Calculated properties

Task: estimate the PBEsol result for a kink in the {100}-microfaceted close-packed step (A step) on the (111) surface of cubic copper (Cu) [No. 225] (vicinal (15 13 23), no reconstruction, kink-kink distance 11.4 Å, terrace width 8.3 Å, Cu atom with CN = 8 (r_cut = 3.03 Å)).
Answer: displacement u_⊥ from the bulk lattice site (normal to the vicinal plane, positive outwards) -0.08 Å, average bond length change relative to bulk -1.1 % and occupied d-band center relative to the Fermi level -2.51 eV

Task: estimate the PBEsol result for the [011]-oriented step edge on the aluminum-terminated (100) face of cubic nickel monoaluminide (NiAl) [No. 221] (unreconstructed, one layer high, from the vicinal (5 -1 1) surface with terraces 10.1 Å wide, lowest-energy edge termination in PBEsol at midway chemical potentials, whose least coordinated atom is Al with 7 neighbours, with 1 fewer Al atom per period than the crystal and its terraces would have, for the Ni atom with 8 neighbours within 2.98 Å).
Answer: displacement u_⊥ from the bulk lattice site (normal to the vicinal plane, positive outwards) -0.19 Å, average bond length change relative to bulk -4.3 % and occupied d-band center relative to the Fermi level -1.88 eV

Task: estimate the PBEsol result for the A-type step on the (111) surface of nickel disilicide (NiSi₂) (fluorite phase, monolayer step from vicinal (335), unreconstructed 12.1 Å terraces topped by an intact Si-Ni-Si triple layer, edge termination ranked second in stability by PBEsol at the middle of the chemical potential range, its most undercoordinated atom Si with 5 neighbors, 1 extra Si per repeat unit beyond bulk and terraces, values for the Si having 5 neighbors out to 2.80 Å).
Answer: displacement u_⊥ from the bulk lattice site (normal to the vicinal plane, positive outwards) -0.28 Å and average bond length change relative to bulk -2.9 %

Q: What does PBEsol give for the type-B ledge (close-packed, with a triangular microfacet as its riser) on the (111)-oriented surface of cobalt disilicide (CoSi₂) (fluorite structure, unreconstructed, terrace ending in a whole Si-Co-Si layer, one layer high, from the vicinal (553) surface with terraces 14.1 Å wide, second lowest-energy edge termination in PBEsol at midway chemical potentials, whose least coordinated atom is Si with 4 neighbours, with 1 more Si atom per period than the crystal and its terraces would have, for the Co atom with 6 neighbours within 2.76 Å)?
A: The displacement u_⊥ from the bulk lattice site (normal to the vicinal plane, positive outwards) is 0.00 Å, the average bond length change relative to bulk is -0.1 % and the occupied d-band center relative to the Fermi level is -1.92 eV.

Task: estimate the PBEsol result for the step along [-12-10] on the (10-10) surface of Ru [P63/mmc] (unreconstructed, terrace ending in a close pair of planes, one layer high, from the vicinal (20-21) surface with terraces 8.5 Å wide, second lowest-energy edge termination in PBEsol, whose least coordinated atom is Ru with 6 neighbours, mean over the Ru atoms with 10 neighbours within 3.15 Å).
Answer: displacement u_⊥ from the bulk lattice site (normal to the vicinal plane, positive outwards) 0.00 Å, average bond length change relative to bulk -0.8 % and occupied d-band center relative to the Fermi level -3.08 eV

Q: What does PBEsol give for the step along [010] on the (100) surface of Rh [Fm-3m] (unreconstructed, one layer high, from the vicinal (701) surface with terraces 13.2 Å wide, for the Rh atom with 9 neighbours within 3.20 Å)?
A: The displacement u_⊥ from the bulk lattice site (normal to the vicinal plane, positive outwards) is -0.01 Å, the average bond length change relative to bulk is -0.8 % and the occupied d-band center relative to the Fermi level is -2.61 eV.

Task: estimate the PBEsol result for the step along [011] on the Al-ended (100) surface of RuAl [Pm-3m] (unreconstructed, one layer high, from the vicinal (6 -1 1) surface with terraces 12.6 Å wide, lowest-energy edge termination in PBEsol at midway chemical potentials, whose least coordinated atom is Al with 6 neighbours, stoichiometric, for the Al atom with 6 neighbours within 3.09 Å).
Answer: displacement u_⊥ from the bulk lattice site (normal to the vicinal plane, positive outwards) -0.29 Å and average bond length change relative to bulk -1.5 %

Task: estimate the PBEsol result for the A step (close-packed, with a square microfacet) on the N-ended (111) surface of TiN [Fm-3m] (unreconstructed, one layer high, from the vicinal (112) surface with terraces 6.9 Å wide, lowest-energy edge termination in PBEsol at midway chemical potentials, whose least coordinated atom is N with 3 neighbours, with 0.33 fewer N atoms per period than the crystal and its terraces would have, for the N atom with 5 neighbours within 2.53 Å).
Answer: displacement u_⊥ from the bulk lattice site (normal to the vicinal plane, positive outwards) -0.09 Å and average bond length change relative to bulk -0.5 %

Task: estimate the PBEsol result for a kink in the [1-11]-directed step bounding the (110) terrace of cubic molybdenum (Mo) [No. 229] (stepped and kinked (11 7 -2) surface, not reconstructed, inter-kink distance = 7.2 Å, terrace width = 8.6 Å, at the Mo site coordinated by 7 atoms within 3.25 Å).
Answer: displacement u_⊥ from the bulk lattice site (normal to the vicinal plane, positive outwards) -0.23 Å, average bond length change relative to bulk -3.9 % and occupied d-band center relative to the Fermi level -2.13 eV

Q: What does PBEsol give for the [3-31] step on the (110) surface of tungsten disilicide (WSi₂) (C11b structure, unreconstructed, one layer high, from the vicinal (2 1 -3) surface with terraces 3.4 Å wide, for the W atom with 9 neighbours within 3.13 Å)?
A: The displacement u_⊥ from the bulk lattice site (normal to the vicinal plane, positive outwards) is -0.04 Å, the average bond length change relative to bulk is -0.3 % and the occupied d-band center relative to the Fermi level is -2.70 eV.

Q: What does PBEsol give for the [1-11] step on the (110) surface of molybdenum disilicide (MoSi₂) (C11b structure, unreconstructed, one layer high, from the vicinal (2 1 -1) surface with terraces 5.9 Å wide, third lowest-energy edge termination in PBEsol at midway chemical potentials, whose least coordinated atom is Mo with 5 neighbours, with 1 fewer Si atom per period than the crystal and its terraces would have, for the Si atom with 9 neighbours within 3.13 Å)?
A: The displacement u_⊥ from the bulk lattice site (normal to the vicinal plane, positive outwards) is 0.08 Å and the average bond length change relative to bulk is 0.0 %.

Q: What does r2SCAN give for a (-1 1 1)-oriented surface of monoclinic gallium oxide (Ga₂O₃) [No. 12] (β-gallia-type structure, axes b < c < a, β = 104°, 16.1 Å slab, relaxed in the 1×1 cell, cut between atomic planes 0.30 Å apart, with O outermost on both sides, for the Ga atom 0.82 Å below the outermost atom)?
A: The outward relaxation relative to the bulk-terminated position is -0.16 Å, the in-plane displacement from the bulk position is 0.35 Å, the q_Bader is 1.82 e and the shortest Ga-O interatomic distance is 1.736 Å.

Q: What does r2SCAN give for a (1 1 1)-oriented surface of cubic cobalt aluminide (CoAl) [No. 221] (Al termination, Co site 2.48 Å deeper than the outermost atom, 16.3 Å slab with Co-terminated back face, cleaved at a 0.81 Å interplanar gap, geometry optimized with 1×1 periodicity) (remark: r2SCAN probably overstates the clean faces' magnetism)?
A: The outward relaxation relative to the bulk-terminated position is -0.04 Å, the in-plane displacement from the bulk position is 0.00 Å, the q_Bader is -1.82 e, the shortest Co-Al interatomic distance is 2.398 Å and the site-resolved magnetic moment is 0.10 Bohr magnetons.